Computed values

wurtzite GaN (P63mc), Pt on Ga's site, charge +1, spin 1, about Cs symmetry, nucleus: Ga with 4 N at 1.93 to 1.96 Å, 3.18 Å from the atom with the most spin, mean of 2 alike
functional: DD-PBE0 on HSE06 geometries
remark: the ground state is unsure
⁶⁹Ga quadrupolar coupling constant C_Q: 9.92 MHz
net unpaired spin inside the atomic Voronoi polyhedron: 0.009 electrons